At the RPBE//rev-vdW-DF2 level, the surface reaction AlCl₂(ads) + CuCl(ads) → AlCl₃(ads) + Cu(ads) on Al-terminated θ-CuAl₂(001) shows an Ea relative to separately adsorbed reactants of 0.46 eV.

According to r²SCAN+rVV10//rev-vdW-DF2, CCCH₂O* + O* → CCCHO* + OH* on Cu(111) (remark: the same calculation in rev-vdW-DF2 missed its lab check) has an Ea relative to separately adsorbed reactants of 0.92 eV.

At the r²SCAN+rVV10//rev-vdW-DF2 level, the step in which adsorbed MoI₄ and adsorbed SiI₃ react to give adsorbed MoI₃ and adsorbed SiI₄ on Si-terminated Mo₃Si(110) (remark: the same calculation in rev-vdW-DF2 missed its lab check; close to its periodic image, so may depend on the cell's size) shows an Ea relative to separately adsorbed reactants of 0.87 eV.

At the RPBE//rev-vdW-DF2 level, CCHO* + O* → CCO* + OH* on Ru(101̄5) shows an Ea relative to separately adsorbed reactants of 2.22 eV.